Computed values

SiH(NMe2)3 adsorbed on bare Ru(0001), molecular adsorbate, areal density 0.99 nm⁻²
functional: r2SCAN+rVV10
remark: this method missed its lab check; at best metastable, as a reacted form is lower in r2SCAN+rVV10
adsorption energy (negative if bound): -2.13 eV

CO adsorbate on a dried a-SiO₂ slab with strained, exposed Si and 1.4 free OH groups/nm², molecular adsorbate, areal density 0.69 nm⁻²
functional: HSE06-D3//r2SCAN+rVV10
remark: the same calculation in r2SCAN+rVV10 missed its lab check; one small patch, and a learned potential made the glass; the surface is metastable, as it has a lower form; at best metastable, as a reacted form is lower in r2SCAN+rVV10
adsorption energy (negative if bound): -0.29 eV

atomic F adsorbed on GaN(0001), with three Cl for every four top Ga atoms, coverage of 0.95 nm⁻²
functional: rev-vdW-DF2//r2SCAN+rVV10
remark: not checked against measurements; the slab has an unscreened polarization field; at best metastable, as a reacted form is lower in r2SCAN+rVV10
adsorption energy (negative if bound): -2.75 eV
adsorption energy E_ads, with ½ E(F₂) as the adsorbate reference: -1.57 eV

SiHMe3 adsorbed on amorphous Al2O3 with 7.2 OH per nm², coverage 0.90 per nm², intact
functional: r2SCAN+rVV10
remark: not checked against measurements; one small patch, and a learned potential made the glass; the surface is metastable, as it has a lower form
adsorption energy (negative if bound): -0.59 eV

PH₃/Ir(111)
functional: optB88-vdW//rev-vdW-DF2
remark: the same calculation in rev-vdW-DF2 missed its lab check; some starts fell apart, so it may be short-lived
adsorption energy E_ads (negative = bound): -1.88 eV

H₂O on an AlN(101̄0) slab terminated by one OH per top Al atom and one H per top N atom, molecular adsorbate, areal density 1.08 nm⁻²
functional: r2SCAN+rVV10
remark: not checked against measurements; the surface is metastable, as it has a lower form
adsorption energy (negative if bound): -0.60 eV

AlMe2(OiPr) adsorbed on fluorinated wurtzite ZnO(10-10), with 11.9 F per nm², molecular adsorbate, areal density 0.75 nm⁻²
functional: rev-vdW-DF2//r2SCAN+rVV10
remark: not checked against measurements; counts from the monomer, though the vapour can be largely dimers; the surface is metastable, as it has a lower form; at best metastable, as a reacted form is lower in r2SCAN+rVV10; a bond of the surface opens
adsorption energy (negative if bound): -2.21 eV

Al(CH3)2F adsorbed on Al/Co-terminated CoAl(110)
functional: RPBE//rev-vdW-DF2
remark: the same calculation in rev-vdW-DF2 missed its lab check; some starts fell apart, so it may be short-lived
adsorption energy E_ads (negative = bound): -0.47 eV
formation energy taking Al(s), CH₄(g), HF(g) and H₂(g) as the reference states: -0.43 eV

atomic H adsorbed on Si(111), with one CH3 on each top Si atom, coverage of 0.87 nm⁻²
functional: r2SCAN+rVV10
remark: not checked against measurements; the gap nearly closes, so it's sensitive to the cell and method; at best metastable, as a reacted form is lower in r2SCAN+rVV10; a bond of the surface opens
adsorption energy (negative if bound): -0.48 eV
adsorption energy E_ads, with ½ E(H₂) as the adsorbate reference: 1.85 eV

SiMe2(NMe2)2 adsorbed on amorphous Si3N4 with 4.3 NH2 and 4.3 NH per nm², coverage 0.86 per nm², intact
functional: ωB97M-V//r2SCAN+rVV10
remark: not checked against measurements; one small patch, and a learned potential made the glass; the surface is metastable, as it has a lower form
adsorption energy (negative if bound): -0.87 eV

CH₃F/Mo(111)
functional: rev-vdW-DF2
remark: this method missed its lab check
adsorption energy E_ads (negative = bound): -0.40 eV
E_form (ref. CH₄(g), HF(g), H₂(g)): 0.71 eV

N₂H₄ on substrate-free monolayer h-BN, molecular adsorbate, areal density 0.74 nm⁻²
functional: ωB97M-V//r2SCAN+rVV10
remark: not checked against measurements
adsorption energy (negative if bound): -0.25 eV